Calculated properties

crystal, symmetry, method, result
orthorhombic magnesium palladium silicide MgPd2Si2, Fmmm, r2SCAN meta-GGA, λ at the reflectance dip 740 nm; dip reflectance 59 %
cubic Sr3Ir4In4 intermetallic, I-43m, r2SCAN meta-GGA, Sr 4d contribution to N(E_F) in states per eV per Sr atom 0.35; Ir 5d contribution to N(E_F) in states per eV per Ir atom 0.78; In 5s contribution to N(E_F) in states per eV per In atom 0.081; In 5p contribution to N(E_F) in states per eV per In atom 0.43